formula, symmetry, case, functional, remark, result, experiment
cubic trihafnium tetranitride, "I-43d, no. 220", "palladium on the hafnium site, on 1 of 12 sublattice sites", r²SCAN, -, a-axis length 6.717 Å; average distance from the impurity site to the 8 nearest atoms 2.394 Å; relative change in volume per atom 0.455 %, -
monoclinic CsAgTeS3 (0 0 1) surface, "P2_1/c, no. 14", 4.1 Å thick layer, HSE06, -, calculated bandgap energy 1.4 eV, bulk CsAgTeS3 (β-KAgTeS3 type): band gap = 2.4 eV
hexagonal CaMgAl, "P-62m, no. 189", "germanium on the aluminum site (next to 6 Ca and 3 Mg), on 1 of 9 sublattice sites", LDA, doubtful: it includes the strain energy of another functional's geometry, energy of substitution -1.3 eV, -
hexagonal Hf4SiN3, "P6_3/mmc, no. 194", "neutral silicon interstitial, supercell size: 48 atoms", HSE06, -, electronic DOS in a window of about ±0.4 eV centered on the Fermi energy 0.306 states/eV per atom, -
monoclinic RbAg3Se2, "C2/m, no. 12", "neutral selenium interstitial, supercell size: 36 atoms", r²SCAN, -, max. displacement of host atoms 1.741 Å, -
Ir7Pt, Fm-3m, "neutral Ir-on-Pt antisite, 32-atom cell, Ir-rich", r2SCAN+SOC, -, formation energy -0.2 eV, -
MnV2O4, I41/amd, "Ti substituting for V, 1 in 8", r²SCAN, not the ground state, a-axis length 6.044 Å; c-axis length 8.475 Å; average distance from the impurity site to the 6 nearest atoms 1.986 Å; relative change in volume per atom 1.194 %, -
rhombohedral SrMnF6, "R-3m, no. 166", "chlorine on the fluorine site, on 1 of 24 sublattice sites", r²SCAN, -, energy of substitution 2.8 eV, -
β-chromium heminitride (10-10) surface, "P-31m, no. 162", 4.1 Å thick layer, HSE12s, -, calculated bandgap energy 0.0 eV, "bulk Cr2N (P-31m): band gap = 0 eV (metallic, no gap)"
monoclinic Sr2LaInTe4, "P2/m, no. 10", "selenium on the tellurium site (next to 2 In, 1 La and 3 Sr), on 1 of 16 sublattice sites", PET-OMat-S (machine-learned potential), -, energy of substitution -0.5 eV, -
monoclinic B4NP2As (0 1 0) surface, "Cm, no. 8", 6.1 Å thick layer, PBEsol, -, surface energy 0.6 J/m², -
rhombohedral IrRh2NiAl4 (10-10) surface, "R-3m, no. 166", 4.8 Å thick layer, r²SCAN, -, vacuum work function 4.7 eV, -
trigonal Ba2Sr7, "P-31m, no. 162", "neutral strontium on the barium site, Ba-rich environment, 27 atoms per supercell", r²SCAN, -, formation energy 0.0 eV, -
SrZn, Pnma, "(001) surface, 9.3 Å film", r²SCAN, -, vacuum work function 2.7 eV, -
Ti4Nb3VN8, Cm, -, r²SCAN, -, electronic DOS in a window of about ±0.4 eV centered on the Fermi energy 0.430 states/eV per atom, -
orthorhombic CsUAuTe3 (1 1 0) surface, "Cmcm, no. 63", 4.2 Å thick layer, LDA, -, conduction band minimum below the vacuum level 3.8 eV, -